Computed values

We ran PBEsol on r²SCAN geometries on amorphous Cu50Zr50 with one Cu atom replaced by P (mean over sites) (remark: not checked against measurements; a learned potential made the glass; only 1 site gave a value; sites were chosen for an easy hop of the host's atom) and found that its attractive interaction energy with a neighbouring Cu vacancy (negative if repulsive) is 0.06 eV and its Em (hop into adjacent Cu vacancy) is 0.33 eV.